Computed values

Within HSE06 ΔSCF on r2SCAN geometries, the Hf-Ti pair (HfZr–TiZr) in monoclinic zirconia (charge 0, atom: O with 2 Zr at 2.13 Å, 1 Hf at 2.20 Å and 1 Ti at 2.34 Å, 2.2 Å from the defect) (remark: such values missed their lab check) is found to have a core-level O 1s binding-energy shift (relative to the same site in the perfect crystal) of -0.23 eV and a core-level O 1s binding-energy shift (relative to the mean over O's sites in the perfect crystal) of 0.02 eV. An O atom (neighbours In at 2.04 Å (which has 6 O), In at 2.07 Å (5 O), In at 2.12 Å (6 O); 2.58 Å from the defect) at an O vacancy (charge 0; the missing O was bonded to 3 In and 1 Ga; nearest metals Ga at 1.6 Å, In at 2.0 Å, In at 2.6 Å, In at 2.6 Å and In at 3.6 Å) in amorphous In-Ga-Zn-O (In:Ga:Zn = 3:2:1) was studied in LAK ΔSCF on r2SCAN geometries (remark: not checked against measurements; a learned potential made the glass), where its core-level O 1s binding-energy shift (relative to its element's mean in the defect-free film) equals -0.26 eV. Within PBEsol ΔSCF on r2SCAN+rVV10 geometries, an O atom (bonded to 2 Si of the surface) of reacted SOCl2 (split into Cl2S (with no bond to the surface) and O (on Si)) on dimerized Si(100) (2×1) with a monolayer of Cl, one on each dimer atom (surface coverage 0.85 nm⁻²) (remark: not checked against measurements; other products may be lower) is found to have a core-level O 1s binding-energy shift (relative to O bonded to S in gaseous SOCl2) of -2.22 eV. An O atom (neighbours Ga at 1.82 Å (which has 4 O), Ga at 1.93 Å (5 O), In at 2.09 Å (6 O); 2.7 Å from the defect) at an O vacancy holding one H (charge -1; as H on metal; the missing O was bonded to 1 In and 2 Ga; nearest metals Ga at 1.7 Å, Ga at 1.9 Å, In at 1.9 Å, In at 3.2 Å and In at 3.3 Å) in amorphous In-Ga mixed oxide with a molar In-to-Ga ratio of 2:1 was studied in HSE06 ΔSCF on r2SCAN geometries (remark: not checked against measurements; a learned potential made the glass; it may ionize in a larger cell; metals trap two of the electrons, and in HSE06 such forms are almost never as stable as charge +1; without the cell's charged background, about 0.2 eV higher per unit of positive charge), where its core-level O 1s binding-energy shift (relative to its element's mean in the defect-free film) equals -0.03 eV. Within LAK ΔSCF on r2SCAN geometries, an O atom (of a hydroxyl; neighbours Ga at 2.03 Å (which has 5 O), Ga at 2.05 Å (6 O), Ga at 2.28 Å (6 O); H at 0.978 Å; 0.98 Å from the defect) at interstitial H (charge +1; as a hydroxyl; nearest metals Ga at 2.4 Å, Ga at 2.5 Å, In at 2.7 Å, Ga at 2.9 Å and Ga at 3.0 Å) in amorphous In-Ga-Zn-O (In:Ga:Zn = 2:3:1) (remark: a learned potential made the glass; without the cell's charged background, about 0.2 eV higher per unit of positive charge) is found to have a core-level O 1s binding-energy shift (relative to its element's mean in the defect-free film) of 1.44 eV. Within HSE06 ΔSCF, an O atom (bonded to 3 Hf at 2.15 to 2.60 Å and 1 In at 2.18 Å; 2.3 Å from the defect's centre; 0.4 Å into the amorphous HfO2 from the interface) at an O vacancy (charge +2; at the interface) in a stack of amorphous HfO2 on amorphous In2O3 (remark: atoms' shifts narrowly missed their lab check; one small model of the interface; includes a wider rearrangement of the stack) is found to have a core-level O 1s binding-energy shift (relative to the same atom without the defect) of 0.63 eV. Within HSE06 ΔSCF on r2SCAN geometries, Zn on Ga's site next to Zr on Ga's site in β-Ga2O3 (space group C2/m) (charge 0, on the Ga site with 6 O at 1.94 to 2.07 Å, atom: O with 1 Ga at 1.83 Å, 1 Zr at 1.97 Å and 1 Zn at 2.09 Å, 2.0 Å from the defect) (remark: such values missed their lab check) is found to have a core-level O 1s binding-energy shift (relative to the same site in the perfect crystal) of -0.06 eV and a core-level O 1s binding-energy shift (relative to the mean over O's sites in the perfect crystal) of -0.29 eV. Within LAK ΔSCF on r2SCAN geometries, an O atom (neighbours Zn at 1.90 Å (which has 4 O), Zn at 2.04 Å (4 O), In at 2.14 Å (5 O), In at 2.39 Å (6 O)) in amorphous In-Ga-Zn-O (In:Ga:Zn = 1:1:2) (defect-free quenched configuration #8) (remark: not checked against measurements; a learned potential made the glass) is found to have a core-level O 1s binding-energy shift (relative to its element's mean in the defect-free film) of -0.04 eV. The La-Cu pair (La_{Hf}–Cu_{i}) in monoclinic hafnium oxide (space group P21/c) (charge 0, atom: O with 1 Cu at 1.96 Å, 2 Hf at 2.11 to 2.12 Å and 1 La at 2.44 Å, 2.0 Å from the defect) was studied in HSE06 ΔSCF on r2SCAN geometries (remark: such values missed their lab check), where its core-level O 1s binding-energy shift (relative to the same site in the perfect crystal) equals 0.03 eV and its core-level O 1s binding-energy shift (relative to the mean over O's sites in the perfect crystal) equals -0.23 eV. Within LAK ΔSCF on r2SCAN geometries, an O atom (of a hydroxyl; neighbours Zn at 2.09 Å (which has 3 O), In at 2.33 Å (6 O), In at 2.35 Å (6 O); H at 0.982 Å; 0.98 Å from the defect) at interstitial H (charge -1; as a hydroxyl; nearest metals Zn at 2.4 Å, Zn at 2.6 Å, In at 2.7 Å, In at 2.8 Å and In at 2.8 Å) in amorphous In-Zn mixed oxide with a molar In-to-Zn ratio of 2:1 (remark: a learned potential made the glass; it may ionize in a larger cell; metals trap two of the electrons, and in HSE06 such forms are almost never as stable as charge +1; without the cell's charged background, about 0.2 eV higher per unit of positive charge) is found to have a core-level O 1s binding-energy shift (relative to its element's mean in the defect-free film) of 1.68 eV. An O atom (in BHO; bonded to H and B; accepting an H bond from O, donating an H bond to O) of the adsorbed product of the step O-H* + O-B(OH)2* → (O)2B(OH)* + H2O (earlier: BCl3 binds at O-H and loses Cl as HCl, then H2O replaces the grafted group's Cl with OH, releasing HCl (twice)) on am-SiO2 with a surface OH concentration of 4.1 per nm² (surface coverage 0.69 nm⁻²) was studied in HSE06 ΔSCF on r2SCAN+rVV10 geometries (remark: not checked against measurements; one small patch, and a learned potential made the glass; the surface is metastable, as it has a lower form; the product may have lower forms), where its core-level O 1s binding-energy shift (relative to O bonded to 2 H in gaseous H2O) equals -1.04 eV. An O atom (of a hydroxyl; neighbours Ga at 1.97 Å (which has 5 O), In at 2.15 Å (6 O), Zn at 2.21 Å (5 O); H at 0.997 Å; 1.0 Å from the defect) at interstitial H (charge +1; as a hydroxyl; nearest metals Zn at 2.5 Å, Ga at 2.6 Å, In at 2.6 Å, Ga at 2.8 Å and Ga at 2.8 Å) in amorphous In-Ga-Zn-O (In:Ga:Zn = 1:4:1) was studied in LAK ΔSCF on r2SCAN geometries (remark: a learned potential made the glass; includes a lasting rearrangement of the glass; without the cell's charged background, about 0.2 eV higher per unit of positive charge), where its core-level O 1s binding-energy shift (relative to its element's mean in the defect-free film) equals 1.27 eV. Within r2SCAN ΔSCF on r2SCAN+rVV10 geometries, an O atom (in C9H21O3Ti; bonded to C and Ti) of the adsorbed product of the step Ti(OiPr)4 → Ti(OiPr)3* + OiPr* on pristine (101) facet of anatase TiO2 (surface coverage 0.86 nm⁻²) (remark: not checked against measurements; the product may have lower forms) is found to have a core-level O 1s binding-energy shift (relative to O bonded to C and Ti in gaseous Ti(OiPr)4) of 0.92 eV, an initial-state part of the O 1s shift (relative to O bonded to C and Ti in gaseous Ti(OiPr)4) of 2.16 eV and a final-state (screening) part of the O 1s shift (relative to O bonded to C and Ti in gaseous Ti(OiPr)4) of -1.24 eV. Within r2SCAN ΔSCF on HSE06 geometries, an O atom (bonded to 2 Si at 1.60 to 1.68 Å with an angle of 146°; 2.5 Å from the defect's centre; at the Si/SiO2 interface at the channel's upper face) at interstitial H (charge +1; 0.9 Å into the Si from the Si/SiO2 interface at the channel's upper face) in a stack of (001) silicon with HfO2 over an interlayer of SiO2 (remark: atoms' shifts narrowly missed their lab check; one small model of the interface) is found to have a core-level O 1s binding-energy shift (relative to the mean line inside the amorphous SiO2 on the channel's upper face without the defect) of -0.05 eV. An O atom (bonded to 2 Si at 1.67 to 1.68 Å with an angle of 168°; 1.7 Å from the defect's centre; 2.5 Å into the amorphous SiO2 from the Si/SiO2 interface at the channel's upper face) at interstitial H (charge +1; 1.0 Å into the amorphous SiO2 from the Si/SiO2 interface at the channel's upper face) in a stack of (001) silicon with ZrO2 over an interlayer of SiO2 was studied in HSE06 ΔSCF (remark: atoms' shifts narrowly missed their lab check; one small model of the interface), where its core-level O 1s binding-energy shift (relative to the same atom without the defect) equals 0.85 eV.